Relaxed structures from a DFT study of an O vacancy holding one H in amorphous In-Si-Zn oxide (In:Si:Zn = 3:1:2)

They can include metastable forms and reference structures, such as a clean host or a free molecule. Learned potentials proposed many of the starting structures, and made any amorphous part.

A periodic cell (HIn30O84Si10Zn20, charge +1), relaxed in HSE06:
145
Lattice="12.1885 0 0 0 12.1885 0 0 0 12.1885" pbc="T T T"
O 12.116 1.242 0.092
Si 3.329 0.321 0.157
In 3.28 9.158 0.233
O 5.507 3.202 0.367
O 3.77 6.904 0.447
O 7.072 11.116 1.093
O 2.421 3.706 1.16
In 2.012 5.959 1.233
O 11.425 3.374 1.287
O 10.355 6.806 1.326
O 1.486 8.161 1.25
Zn 1.103 2.24 1.406
Zn 9.068 11.01 1.393
O 6.932 7.932 1.515
In 11.589 8.691 1.517
O 3.421 0.86 1.714
O 11.942 10.866 1.741
In 5.3 6.626 1.823
In 9.835 4.497 2.005
In 4.202 2.937 2.111
O 3.97 9.787 2.191
Zn 6.771 0.49 2.285
O 9.62 9.318 2.281
In 6.067 9.733 2.276
Zn 8.637 7.525 2.361
O 8.834 0.378 2.541
O 5.178 4.842 2.796
O 0.845 0.983 2.867
O 5.901 2.038 2.909
O 8.622 2.962 2.891
Si 0.411 11.61 3.016
O 8.315 5.579 3.067
O 1.567 5.864 3.245
In 2.227 8.679 3.165
O 3.82 7.189 3.284
O 1.756 10.769 3.343
In 3.693 11.647 3.32
In 6.836 3.827 3.496
Si 9.121 1.549 3.58
O 11.975 8.275 3.606
O 5.788 11.434 3.626
O 10.654 1.962 3.958
O 3.332 3.277 4.017
O 10.88 4.723 3.952
O 6.269 8.591 4.09
Zn 1.858 1.978 4.248
O 11.478 11.393 4.186
In 10.279 9.586 4.271
In 3.401 5.319 4.497
O 8.788 7.857 4.6
Si 11.156 3.284 4.748
In 0.31 6.519 4.774
O 3.175 0.71 4.86
Zn 4.609 8.066 4.9
O 8.144 10.238 4.885
O 8.311 1.207 4.953
In 9.231 5.844 4.968
O 0.525 3.122 5.084
Si 7.504 8.765 5.128
O 3.055 9.248 5.052
O 6.209 3.539 5.439
In 6.883 11.894 5.47
Zn 4.564 2.244 5.558
O 4.605 6.449 5.859
O 1.8 5.612 6.023
O 10.24 3.414 6.08
Zn 11.834 11.433 6.063
O 10.873 6.407 6.217
O 0.866 8.201 6.153
Si 2.045 9.308 6.348
O 10.646 9.821 6.314
O 5.297 0.562 6.448
O 7.981 5.254 6.408
O 1.428 10.807 6.506
O 6.905 8.38 6.598
Zn 2.927 12.173 6.615
O 3.572 3.465 6.764
Si 7.051 3.96 6.786
In 9.401 1.61 6.936
In 1.547 3.67 6.891
O 1.669 1.526 7.188
Zn 9.567 11.157 7.31
O 7.757 2.706 7.449
O 7.652 11.231 7.392
H 0.858 1.106 7.493
Zn 10.512 4.821 7.454
In 11.319 8.148 7.488
In 5.614 6.648 7.612
Zn 2.305 6.814 7.587
O 2.949 8.787 7.585
O 6.076 4.635 7.917
O 12.098 3.895 8.151
Zn 5.275 0.073 8.31
In 7.229 9.474 8.45
O 3.252 11.746 8.506
O 9.475 8.419 8.575
In 4.233 3.964 8.651
O 3.808 6.18 8.69
O 0.635 6.746 8.723
O 0.014 9.374 8.937
Zn 12.107 11.2 8.988
O 9.741 2.022 9.116
O 9.574 5.179 9.067
Zn 8.625 6.776 9.108
Zn 3.554 9.866 9.105
O 4.671 1.886 9.228
Zn 11.67 2.244 9.164
O 6.747 7.412 9.226
O 5.475 10.456 9.191
O 10.111 11.207 9.201
O 0.504 0.679 9.418
In 2.523 1.3 9.396
O 2.243 3.473 9.459
In 0.424 5.006 9.909
In 9.05 3.662 10.322
In 0.709 8.08 10.404
In 9.899 9.472 10.448
O 7.214 0.429 10.454
In 9.237 0.459 10.456
O 2.742 8.552 10.478
O 7.793 9.617 10.54
O 6.99 3.684 10.609
Zn 3.503 6.55 10.615
O 4.508 4.625 10.73
O 11.585 3.393 10.815
In 5.836 1.83 10.915
O 11.475 6.468 11.107
O 9.019 7.407 11.245
In 6.263 10.896 11.232
O 1.836 5.616 11.337
Zn 2.757 3.685 11.394
In 6.893 7.82 11.441
O 2.726 1.574 11.496
Si 5.901 4.452 11.559
O 11.653 9.262 11.649
O 4.877 0.181 11.842
O 9.579 2.128 11.826
Si 10.095 6.391 11.929
O 5.335 9.154 11.915
O 9.895 11.253 11.857
Si 11.134 2.517 12.123
O 9.423 4.916 12.1
O 2.518 11.142 12.13
O 6.391 5.842 12.178
Zn 11.835 11.516 12.155

A periodic cell (HIn30O84Si10Zn20, charge +1), relaxed in r2SCAN:
145
Lattice="12.1885 0 0 0 12.1885 0 0 0 12.1885" pbc="T T T"
O 6.429 5.852 0.019
O 2.505 11.17 0.006
O 12.093 1.341 0.192
Si 3.351 0.323 0.277
In 3.285 9.179 0.261
O 5.482 3.24 0.363
O 3.827 6.909 0.457
O 7.133 11.143 1.096
O 11.429 3.544 1.192
O 2.468 3.79 1.168
In 2.022 6.023 1.227
O 10.393 6.811 1.203
O 1.517 8.198 1.246
Zn 9.19 11.085 1.342
Zn 1.125 2.334 1.357
O 6.936 7.989 1.492
In 11.603 8.747 1.47
O 11.946 10.953 1.554
O 3.483 0.844 1.837
In 9.796 4.553 1.936
In 5.34 6.634 1.873
In 4.26 2.948 2.153
O 3.989 9.804 2.223
Zn 6.778 0.522 2.254
Zn 8.679 7.561 2.266
O 9.631 9.343 2.253
In 6.093 9.782 2.303
O 8.845 0.439 2.489
O 0.832 1.021 2.78
O 5.981 2.081 2.897
O 5.195 4.879 2.937
Si 0.375 11.647 2.885
O 8.613 3.051 2.951
O 8.38 5.712 2.973
O 1.562 5.812 3.224
In 2.182 8.705 3.192
O 3.779 7.215 3.301
O 1.707 10.792 3.28
In 3.66 11.603 3.478
Si 9.104 1.595 3.557
O 12.008 8.272 3.569
In 6.842 3.856 3.724
O 5.775 11.48 3.653
O 10.65 1.972 3.922
O 10.929 4.746 3.929
O 3.3 3.234 4.019
Zn 1.812 1.987 4.13
O 6.269 8.567 4.091
O 11.465 11.408 4.09
In 10.294 9.577 4.254
In 3.366 5.304 4.475
Si 11.147 3.293 4.718
In 0.3 6.463 4.741
O 8.814 7.886 4.654
O 8.296 1.233 4.936
In 9.264 5.859 4.917
Zn 4.587 8.097 4.891
O 8.124 10.259 4.884
O 2.972 0.69 5.007
O 3.103 9.412 5.045
O 0.502 3.048 5.078
Si 7.506 8.772 5.132
O 5.977 3.186 5.526
In 6.862 11.92 5.495
Zn 4.394 2.08 5.621
O 7.666 4.931 5.718
O 4.46 6.511 5.909
O 10.224 3.455 6.048
O 1.76 5.497 6.002
Zn 11.777 11.57 6.002
O 0.957 8.175 6.093
O 10.86 6.431 6.207
Si 2.088 9.326 6.34
O 10.704 9.834 6.281
O 5.191 0.419 6.491
O 6.896 8.379 6.605
O 1.329 10.773 6.616
Si 6.92 3.822 6.701
Zn 2.569 0.184 6.807
In 9.418 1.63 6.904
O 3.481 3.304 6.866
In 1.466 3.51 6.901
Zn 9.6 11.191 7.174
Zn 10.593 4.854 7.439
O 7.706 11.273 7.394
O 7.775 2.731 7.48
Zn 2.309 6.745 7.495
In 11.377 8.17 7.479
In 5.569 6.697 7.62
O 2.973 8.805 7.59
O 1.272 1.486 7.69
O 6.063 4.663 7.82
O 12.058 3.862 8.154
Zn 5.195 0.093 8.345
In 7.264 9.513 8.441
O 9.478 8.465 8.533
O 0.65 6.705 8.626
In 4.21 3.963 8.666
O 3.779 6.17 8.689
O 2.931 11.629 8.689
O 9.316 5.146 8.806
Zn 1.047 10.92 8.795
Zn 11.822 1.953 9
O 12.172 9.379 9.008
O 9.842 1.94 9.062
Zn 8.636 6.838 9.126
O 10.095 11.263 9.112
O 6.715 7.462 9.229
Zn 3.672 9.756 9.163
O 5.463 10.522 9.175
H 11.023 11.572 9.229
O 4.56 1.819 9.273
In 2.354 1.306 9.59
O 2.24 3.519 9.635
O 0.325 0.165 9.927
In 0.476 4.924 9.878
In 9.082 3.65 10.188
O 7.206 0.462 10.421
In 0.739 7.929 10.397
In 9.994 9.478 10.406
In 9.232 0.501 10.513
O 2.774 8.563 10.48
O 7.843 9.68 10.515
O 6.989 3.676 10.582
Zn 3.542 6.592 10.619
O 11.576 3.304 10.688
O 4.542 4.679 10.717
In 5.812 1.843 10.929
O 11.352 6.363 10.87
O 8.984 7.412 11.17
O 1.765 5.858 11.303
In 6.3 10.929 11.252
In 6.886 7.851 11.437
Zn 2.855 3.737 11.469
Si 5.941 4.476 11.555
O 11.661 9.084 11.616
O 2.71 1.598 11.653
O 9.554 2.183 11.817
Si 10.066 6.372 11.828
O 10.006 11.252 11.783
O 4.885 0.195 11.902
O 5.322 9.195 11.858
Zn 12.081 11.64 11.855
O 9.359 4.914 11.99
Si 11.125 2.586 12.087

A periodic cell (HIn30O84Si10Zn20, charge +1), relaxed in HSE06:
145
Lattice="12.1885 0 0 0 12.1885 0 0 0 12.1885" pbc="T T T"
O 6.425 5.857 0
O 12.066 1.356 0.19
Si 3.381 0.305 0.266
O 5.483 3.245 0.339
In 3.302 9.146 0.264
O 3.818 6.897 0.469
O 7.112 11.114 1.114
O 11.413 3.563 1.204
O 2.496 3.761 1.176
In 2.024 6.004 1.239
O 10.403 6.853 1.197
O 1.517 8.184 1.249
Zn 1.211 2.243 1.281
Zn 9.166 11.09 1.356
O 6.917 7.987 1.495
In 11.615 8.756 1.463
O 11.977 10.945 1.538
O 3.498 0.836 1.822
In 9.8 4.561 1.945
In 5.339 6.626 1.864
In 4.274 2.962 2.146
Zn 8.684 7.577 2.244
O 4.002 9.785 2.227
Zn 6.772 0.513 2.267
O 9.645 9.356 2.261
In 6.092 9.773 2.336
O 8.831 0.471 2.476
O 0.858 1.003 2.767
O 5.98 2.091 2.876
O 5.229 4.878 2.918
Si 0.397 11.634 2.874
O 8.615 3.073 2.979
O 8.426 5.74 2.97
O 1.569 5.843 3.232
In 2.202 8.691 3.179
O 3.797 7.201 3.3
O 1.726 10.775 3.266
In 3.658 11.611 3.454
Si 9.096 1.606 3.563
O 12.004 8.267 3.567
In 6.834 3.84 3.728
O 5.762 11.48 3.662
O 10.643 1.975 3.93
O 3.311 3.259 4.009
O 10.934 4.746 3.953
Zn 1.823 2.003 4.113
O 6.277 8.577 4.11
O 11.482 11.391 4.069
In 10.309 9.564 4.251
In 3.358 5.313 4.479
Si 11.151 3.29 4.727
In 0.298 6.469 4.748
O 8.819 7.899 4.683
O 8.292 1.22 4.932
In 9.265 5.871 4.913
Zn 4.592 8.084 4.895
O 8.117 10.265 4.9
O 2.98 0.692 4.986
O 3.068 9.361 5.047
O 0.505 3.034 5.083
Si 7.51 8.78 5.152
O 5.983 3.184 5.521
In 6.859 11.92 5.501
Zn 4.395 2.082 5.623
O 7.686 4.912 5.704
O 4.477 6.493 5.905
O 1.755 5.499 6
Zn 11.748 11.587 5.981
O 10.248 3.442 6.066
O 0.923 8.173 6.112
O 10.854 6.437 6.208
Si 2.058 9.32 6.341
O 10.692 9.851 6.269
O 5.195 0.418 6.487
O 6.89 8.375 6.615
O 1.316 10.778 6.594
Si 6.934 3.811 6.688
Zn 2.551 0.19 6.788
In 9.44 1.624 6.905
O 3.466 3.289 6.875
In 1.46 3.504 6.902
Zn 9.553 11.148 7.199
Zn 10.601 4.853 7.444
O 7.662 11.243 7.404
O 7.791 2.72 7.454
Zn 2.294 6.747 7.506
In 11.355 8.191 7.468
In 5.566 6.664 7.62
O 2.943 8.811 7.593
O 1.272 1.486 7.697
O 6.068 4.642 7.806
O 12.081 3.882 8.17
Zn 5.189 0.087 8.34
O 9.492 8.476 8.543
In 7.204 9.505 8.451
In 4.21 3.947 8.658
O 3.778 6.154 8.677
O 0.656 6.711 8.66
O 2.916 11.639 8.684
O 9.342 5.161 8.828
Zn 1.018 10.967 8.763
Zn 11.82 1.971 9.022
O 12.174 9.401 8.97
O 9.837 1.961 9.075
Zn 8.639 6.852 9.126
O 10.076 11.276 9.131
O 6.708 7.452 9.216
Zn 3.639 9.76 9.17
O 5.437 10.521 9.19
H 11.001 11.583 9.24
O 4.572 1.816 9.282
In 2.365 1.31 9.588
O 2.252 3.495 9.629
O 0.302 0.181 9.925
In 0.483 4.935 9.894
In 9.103 3.675 10.204
In 0.705 7.987 10.365
In 9.953 9.496 10.412
O 7.212 0.45 10.452
In 9.227 0.533 10.518
O 2.743 8.535 10.493
O 7.816 9.664 10.509
O 7.013 3.676 10.587
Zn 3.515 6.576 10.613
O 11.575 3.33 10.705
O 4.566 4.678 10.688
In 5.836 1.851 10.917
O 11.394 6.39 10.905
O 8.991 7.419 11.168
O 1.808 5.732 11.342
In 6.291 10.921 11.265
In 6.885 7.843 11.434
Zn 2.857 3.78 11.461
Si 5.95 4.476 11.54
O 11.629 9.107 11.602
O 2.687 1.56 11.659
O 9.553 2.21 11.818
Si 10.087 6.398 11.833
O 5.316 9.172 11.816
O 9.965 11.269 11.786
Zn 12.015 11.66 11.847
O 4.914 0.218 11.897
O 9.382 4.943 11.999
Si 11.117 2.617 12.104
O 2.583 11.132 12.186

A periodic cell (HIn30O84Si10Zn20, charge +1), relaxed in r2SCAN:
145
Lattice="12.1885 0 0 0 12.1885 0 0 0 12.1885" pbc="T T T"
O 2.598 11.199 0.139
O 12.011 1.417 0.186
O 6.437 5.825 0.15
In 3.304 9.201 0.313
Si 3.436 0.357 0.352
O 5.456 3.21 0.421
O 3.826 6.928 0.532
O 11.349 3.563 1.146
O 7.119 11.136 1.104
O 2.435 3.868 1.247
In 1.998 6.063 1.215
O 10.339 6.772 1.202
Zn 9.194 11.121 1.155
Zn 1.011 2.455 1.333
O 1.512 8.254 1.289
In 11.592 8.765 1.501
O 11.936 10.986 1.49
O 6.894 7.987 1.654
O 3.663 0.843 1.908
In 5.351 6.542 1.936
In 9.863 4.713 2.048
Zn 6.786 0.532 2.18
In 4.303 2.945 2.248
O 9.604 9.412 2.158
Zn 8.7 7.631 2.347
O 4.07 9.75 2.298
O 8.869 0.486 2.364
In 6.156 9.791 2.444
O 0.974 0.993 2.641
O 8.589 3.129 2.65
Si 0.459 11.646 2.787
O 5.312 4.774 3.015
O 6.009 1.989 3.093
O 8.459 5.853 3.205
In 2.216 8.559 3.248
O 1.726 10.713 3.231
Si 9.148 1.73 3.323
O 1.562 6.188 3.257
O 3.921 7.127 3.372
In 3.669 11.529 3.498
O 10.684 2.07 3.706
O 11.862 8.352 3.655
O 5.825 11.548 3.692
In 6.942 3.758 3.811
O 3.23 3.273 4.042
O 11.041 4.736 3.961
Zn 1.829 1.867 4.111
O 11.614 11.507 4.068
In 10.205 9.806 4.191
O 6.261 8.878 4.418
In 3.205 5.319 4.576
O 8.335 1.588 4.742
Si 11.185 3.262 4.682
In 0.07 6.468 4.703
O 8.781 8.234 4.708
H 8.957 11.009 4.84
Zn 4.64 8.031 4.936
O 3.032 0.652 5.015
O 3.157 9.367 5.011
O 0.504 2.864 5.066
In 8.873 6.153 5.244
In 6.498 0.555 5.283
Si 7.392 8.564 5.533
Zn 4.116 2.227 5.73
O 5.974 2.843 5.688
O 7.719 4.515 5.69
Zn 0.169 10.981 5.71
O 1.468 5.429 5.937
O 10.303 3.318 6.054
O 4.077 6.593 6.05
O 10.706 6.468 6.249
O 7.074 7.156 6.288
O 1.162 8.17 6.3
O 10.85 9.905 6.311
Si 2.387 9.255 6.46
O 7.519 9.706 6.654
O 4.981 0.45 6.77
O 3.414 3.649 6.812
Si 6.753 3.771 6.823
O 1.677 10.723 6.759
Zn 9.167 10.881 6.817
O 7.794 0.164 6.943
In 9.035 1.849 6.866
In 1.397 3.421 6.874
Zn 3.011 0.103 7.03
Zn 10.63 4.819 7.404
Zn 2.21 6.615 7.411
In 11.411 8.184 7.528
O 3.454 8.859 7.591
O 1.531 1.458 7.695
O 5.851 4.75 7.721
In 5.381 6.786 7.686
O 7.561 2.858 7.85
O 12.066 3.831 8.175
Zn 6.149 0.088 8.266
O 0.597 6.73 8.64
O 9.524 8.249 8.589
O 9.264 5.021 8.712
In 7.503 9.419 8.732
O 9.922 1.81 8.785
In 4.067 4.049 8.753
O 3.627 6.181 8.762
O 9.219 10.907 8.816
Zn 1.025 10.969 8.922
Zn 11.872 1.952 9.039
O 2.9 11.541 8.983
O 12.089 9.454 9.096
Zn 8.572 6.683 9.175
O 6.677 7.46 9.249
O 5.721 10.528 9.153
O 4.462 2.043 9.329
Zn 3.841 9.842 9.255
In 2.416 1.303 9.669
O 2.147 3.557 9.786
In 0.436 4.929 9.915
O 0.356 0.295 9.96
In 9.224 0.369 10.138
O 7.123 0.484 10.139
In 9.026 3.598 10.149
In 10.089 9.519 10.297
In 0.737 7.923 10.444
O 2.771 8.616 10.513
O 11.417 3.33 10.632
O 6.938 3.721 10.627
Zn 3.502 6.66 10.682
O 4.505 4.762 10.839
O 11.272 6.31 10.848
O 7.91 9.591 10.839
In 5.796 1.883 10.858
O 8.861 7.223 11.152
O 1.676 6.004 11.323
In 6.314 10.929 11.263
O 9.475 2.061 11.61
Zn 2.9 3.686 11.566
Si 5.907 4.48 11.646
In 6.875 7.829 11.565
O 10.055 11.317 11.585
O 11.582 8.968 11.652
O 2.732 1.621 11.772
Si 10.002 6.283 11.821
O 5.294 9.188 11.801
Zn 12.034 11.77 11.809
O 4.951 0.246 11.893
Si 10.986 2.606 12.038
O 9.346 4.809 12.03

A periodic cell (HIn30O84Si10Zn20, charge +1), relaxed in HSE06:
145
Lattice="12.1885 0 0 0 12.1885 0 0 0 12.1885" pbc="T T T"
O 6.424 5.82 0.147
O 2.67 11.193 0.141
O 12.012 1.442 0.181
Si 3.472 0.365 0.339
In 3.32 9.196 0.309
O 5.463 3.19 0.42
O 3.82 6.919 0.576
O 11.347 3.568 1.138
O 7.101 11.116 1.124
Zn 9.168 11.12 1.139
In 1.99 6.069 1.229
O 10.38 6.747 1.189
O 2.422 3.874 1.253
O 1.534 8.275 1.31
Zn 0.976 2.472 1.366
In 11.61 8.777 1.504
O 12.007 10.981 1.457
O 6.885 7.983 1.683
O 3.674 0.872 1.888
In 5.362 6.534 1.949
In 9.895 4.726 2.065
O 9.603 9.41 2.09
Zn 6.802 0.537 2.18
O 8.878 0.53 2.321
In 4.314 2.972 2.251
Zn 8.727 7.63 2.315
O 4.083 9.749 2.317
In 6.166 9.788 2.488
O 0.993 0.991 2.657
O 8.618 3.151 2.684
Si 0.482 11.638 2.776
O 5.367 4.76 2.978
O 6.009 1.997 3.077
O 8.51 5.872 3.197
In 2.331 8.567 3.215
Si 9.17 1.735 3.32
O 1.582 6.27 3.275
O 1.751 10.722 3.252
O 3.981 7.11 3.424
In 3.673 11.581 3.459
O 11.714 8.332 3.626
O 10.703 2.08 3.714
O 5.811 11.561 3.693
In 6.949 3.733 3.804
O 3.24 3.331 4.039
O 11.084 4.747 3.961
O 11.593 11.484 4.01
Zn 1.839 1.9 4.121
In 10.143 9.804 4.147
O 6.245 8.912 4.471
In 3.187 5.362 4.614
H 8.824 10.948 4.641
O 8.359 1.554 4.733
Si 11.198 3.281 4.684
In 0.073 6.541 4.723
O 8.755 8.224 4.719
O 3.064 0.687 4.997
Zn 4.64 8.041 5.006
O 0.515 2.887 5.085
O 3.108 9.313 5.051
In 8.868 6.158 5.228
In 6.518 0.527 5.29
Si 7.39 8.563 5.557
Zn 4.132 2.258 5.72
O 6.003 2.801 5.678
O 7.703 4.519 5.668
Zn 0.082 10.983 5.679
O 10.303 3.321 6.044
O 1.491 5.501 5.961
O 4.114 6.589 6.11
O 0.966 8.244 6.192
O 10.68 6.469 6.252
O 7.076 7.145 6.294
O 10.766 9.942 6.299
Si 2.229 9.258 6.429
O 7.517 9.678 6.7
O 1.608 10.762 6.709
O 5.001 0.42 6.76
In 9.066 1.829 6.848
O 3.411 3.651 6.827
Si 6.779 3.733 6.804
O 7.827 0.145 6.923
In 1.401 3.471 6.881
Zn 9.15 10.858 6.887
Zn 3.003 0.108 6.996
Zn 10.613 4.819 7.403
Zn 2.288 6.691 7.471
In 11.374 8.204 7.526
O 3.15 8.773 7.643
O 1.529 1.5 7.703
O 5.862 4.672 7.722
In 5.464 6.692 7.709
O 7.604 2.834 7.819
O 12.075 3.871 8.171
Zn 6.151 0.028 8.256
O 0.634 6.76 8.641
O 9.536 8.25 8.623
O 9.963 1.745 8.746
O 9.244 5.001 8.718
In 4.057 4.037 8.768
O 3.706 6.168 8.801
In 7.494 9.383 8.771
O 9.18 10.882 8.868
Zn 1.005 10.989 8.888
O 2.895 11.537 8.928
Zn 11.894 1.962 9.014
O 12.072 9.467 9.088
Zn 8.612 6.677 9.217
Zn 3.792 9.814 9.218
O 5.698 10.475 9.158
O 4.458 2.048 9.34
O 6.703 7.431 9.265
In 2.428 1.292 9.65
O 2.144 3.569 9.791
In 0.45 4.947 9.912
O 0.392 0.307 9.962
In 9.212 0.375 10.124
O 7.113 0.457 10.132
In 9.033 3.627 10.18
In 10.089 9.525 10.319
In 0.738 7.939 10.426
O 2.767 8.607 10.535
O 11.424 3.344 10.619
O 6.939 3.711 10.639
Zn 3.496 6.643 10.713
In 5.808 1.879 10.841
O 11.252 6.3 10.802
O 4.499 4.735 10.863
O 7.899 9.571 10.866
O 8.858 7.206 11.187
O 1.653 6.026 11.346
In 6.304 10.906 11.273
O 9.485 2.072 11.578
Zn 2.903 3.654 11.575
In 6.883 7.818 11.595
O 10.054 11.334 11.572
O 2.762 1.604 11.738
Si 5.903 4.465 11.658
O 11.572 8.929 11.65
Si 10.021 6.273 11.821
O 5.301 9.164 11.81
Zn 12.026 11.803 11.8
O 4.992 0.256 11.9
Si 10.99 2.624 12.02
O 9.365 4.8 12.034
